DFT results

Task: estimate the WC result for tetragonal indium aluminum gallium telluride (In₂AlGaTe₄) in I-42m, tetragonal (remark: doubtful: it includes the strain energy of another functional's geometry).
Answer: formation energy per atom -0.3 eV atom⁻¹

Q: What does PET-OMAD-S (machine-learned potential) give for rhombohedral ZnInAsS in R3m, rhombohedral?
A: The formation energy per atom is -0.4 eV atom⁻¹.

Q: What does PBEsol+D3 give for Mg3ZnGe2O8 in R-3m (remark: doubtful: it includes the strain energy of another functional's geometry)?
A: The formation energy per atom is -2.3 eV atom⁻¹.

Task: estimate the DFT-HSE06 result for tetragonal strontium gallium oxide (Sr₃Ga₂O₆) in I4/mmm, tetragonal.
Answer: formation energy per atom -2.5 eV atom⁻¹